First-principles data

With DFT (LDA), we obtain for a sheet of monoclinic MoTe2 (1L) a DOS within ~0.2 eV of E_F of 0.271 states/eV per atom.
With PBE+D3(BJ), we obtain for a sheet of CuSnO2 (P4mm) (3 layers) (remark: doubtful) a DOS within ~0.2 eV of E_F of 0.361 states/eV per atom.
With optB86b-vdW, we obtain for a sheet of 3R-NbSe2 (R3m) (2-layer slab) a DOS within ~0.2 eV of E_F of 0.873 states/eV per atom.
Calculations on the (001) surface of Te (Pm-3m) (19.2 Å film) with PW91 yield a DOS within ~0.2 eV of E_F of 0.624 states/eV per atom.
Calculations on a (10-10) film of RuAl2 (about 15 Å thick ({211} on the underlying cubic axes), with Mg for the outermost Al) with revPBE (remark: doubtful) yield a DOS within ~0.2 eV of E_F of 0.588 states/eV per atom.
Calculations on the (001) surface of rock-salt VC (Fm-3m) (22.6 Å film) with r²SCAN+rVV10 yield a DOS within ~0.2 eV of E_F of 0.546 states/eV per atom.
With DFT-PBEsol, we obtain for the (001) surface of rock-salt ScBi (Fm-3m) (12.0 Å film) a DOS within ~0.2 eV of E_F of 0.205 states/eV per atom.
With DFT-PBE, we obtain for η-AuSn4 (Ccce) a DOS within ~0.2 eV of E_F of 0.454 states/eV per atom.
Calculations on HfZrCN (P4/mmm) with DFT-PBE yield a DOS within ~0.2 eV of E_F of 0.237 states/eV per atom, a mean carrier speed at the Fermi energy of 8.398 10⁵ m/s, a Hill shear modulus of 182.1 GPa, a Young's modulus (Voigt–Reuss–Hill average) of 438.0 GPa, a c11 of 480.7 GPa and a c12 of 146.1 GPa.
With DFT (r2SCAN), we obtain for the (010) ordered PdSi0.5Ge0.5 surface (Pmc21) (18.5 Å slab) a DOS within ~0.2 eV of E_F of 0.360 states/eV per atom.
Calculations on the (100) surface of NaSn2 (Fmmm) (7.0 Å film) with DFT-PBE (remark: doubtful) yield a DOS within ~0.2 eV of E_F of 0.491 states/eV per atom.
Calculations on the (010) surface of Pd2Al (Pnma) (6.2 Å film) with DFT-PBE yield a DOS within ~0.2 eV of E_F of 0.463 states/eV per atom.
With WC, we obtain for a (110) film of ScNbGa2 (roughly 8 Å in thickness, outermost Nb sites occupied by Ti) a DOS within ~0.2 eV of E_F of 0.928 states/eV per atom.
Calculations on Zr3Ga2 (P4/mbm) with DFT-PBE yield a DOS within ~0.2 eV of E_F of 1.121 states/eV per atom.
With DFT-PBEsol, we obtain for the (101) CoNiSi4 surface (P4/mmm) (12.4 Å slab) a DOS within ~0.2 eV of E_F of 0.274 states/eV per atom.
Calculations on the (111) NiAg3 surface (Pm-3m) (6.9 Å slab) with DFT-PBEsol (remark: doubtful) yield a DOS within ~0.2 eV of E_F of 0.479 states/eV per atom.
With DFT-PBE, we obtain for PtTe (P63/mmc) a DOS within ~0.2 eV of E_F of 0.563 states/eV per atom.
Calculations on the (10-10) surface of ZrN (P63/mmc) (8.2 Å film) with revPBE yield a DOS within ~0.2 eV of E_F of 0.367 states/eV per atom.
Calculations on the (0001) Mn3Sn surface (P63/mmc) (8.5 Å slab) with r²SCAN+rVV10 yield a DOS within ~0.2 eV of E_F of 0.923 states/eV per atom, a spin polarization near the Fermi level of -37.52 % and a maximum atom-resolved spin moment of 3.515 Bohr magnetons.
With revPBE, we obtain for the (010) In2Sn surface (C2/m) (8.4 Å slab) (remark: doubtful: the k-mesh, or the interpolation on it, may be too coarse) a DOS within ~0.2 eV of E_F of 0.605 states/eV per atom.
With DFT-PBE, we obtain for PdNiSi2 (Pmn21) a DOS within ~0.2 eV of E_F of 0.266 states/eV per atom.
With rev-vdW-DF2, we obtain for the (11-20) hcp Ag surface (4.4 Å slab) (remark: doubtful) a DOS within ~0.2 eV of E_F of 0.315 states/eV per atom.
Calculations on face-centered cubic Zr with DFT-PBEsol yield a DOS within ~0.2 eV of E_F of 1.428 states/eV per atom and a mean carrier speed at the Fermi energy of 5.079 10⁵ m/s.
With WC, we obtain for ordered NiGe0.5Si0.5 (P21/m) a DOS within ~0.2 eV of E_F of 0.288 states/eV per atom.
With PBE+D3(BJ), we obtain for the (111) surface of In (Im-3m) (18.7 Å film) (remark: doubtful) a DOS within ~0.2 eV of E_F of 0.371 states/eV per atom.
With DFT (r2SCAN), we obtain for the (001) rock-salt HfC surface (11.5 Å slab) a DOS within ~0.2 eV of E_F of 0.127 states/eV per atom.
With DFT-PBEsol, we obtain for AlW2 (Fmmm) a DOS within ~0.2 eV of E_F of 0.537 states/eV per atom and a mean carrier speed at the Fermi energy of 5.603 10⁵ m/s.
With DFT-PBEsol, we obtain for the (110) SbVSe4 surface (Imma) (7.7 Å slab) (remark: doubtful) a DOS within ~0.2 eV of E_F of 0.408 states/eV per atom.
Calculations on a sheet of 1T-TiSe2 (P-3m1) (2 layers) with r²SCAN+D3(BJ) yield a DOS within ~0.2 eV of E_F of 0.231 states/eV per atom.
With DFT-PBEsol, we obtain for the (100) AgCu2Sn2 surface (C2/m) (11.6 Å slab) (remark: doubtful) a DOS within ~0.2 eV of E_F of 0.362 states/eV per atom.
With DFT-PBEsol, we obtain for GdPt3 (Pm-3m) a DOS within ~0.2 eV of E_F of 0.668 states/eV per atom, a mean carrier speed at the Fermi energy of 4.160 10⁵ m/s, a spin polarization near the Fermi level of -2.77 % and a maximum atom-resolved spin moment of 6.916 Bohr magnetons.
With DFT (r2SCAN), we obtain for a (11-20) film of CrB2 (roughly 7 Å in thickness, outermost Cr sites occupied by W) a DOS within ~0.2 eV of E_F of 0.363 states/eV per atom, a spin polarization near the Fermi level of 39.14 % and a maximum atom-resolved spin moment of 1.877 Bohr magnetons.